1. Cu8In [I4/mmm], (110) surface, 11.0 Å film: TM (remark: doubtful: it includes the strain energy of another functional's geometry) surface energy 2.12 J/m2